We ran r2SCAN+U on Sr5Cu2O8 in I4/mmm and found that its cell volume per atom is 14 Å3/atom.

When Fe8Ir in I4/mmm, No. 139 is calculated with DFT (r2SCAN), the cell volume per atom is 12 Å3/atom.